- Ti<sub>5</sub>Al<sub>2</sub>CN<sub>2</sub> (space group R-3m): HSE theoretical band gap 0.00 eV
- Sr<sub>2</sub>Ga<sub>2</sub>O<sub>5</sub> (space group Pbam): r2SCAN+rVV10 theoretical band gap 1.98 eV
- Cd<sub>2</sub>Sn<sub>2</sub>Sb<sub>3</sub>P (space group C2): HSE theoretical band gap 0.34 eV
- In24SbAs7O56 (space group C2): HSE theoretical band gap 2.51 eV
- MgMnO<sub>3</sub> ilmenite: HSE theoretical band gap 4.29 eV
- SrAu<sub>2</sub>P<sub>4</sub> (space group Fddd): HSE theoretical band gap 0.38 eV
- Ba3ScSb3 (space group P21/c): HSE06 with spin-orbit coupling theoretical band gap 1.55 eV
- K2TeS3 (space group P21/c): r2SCAN+rVV10 theoretical band gap 2.56 eV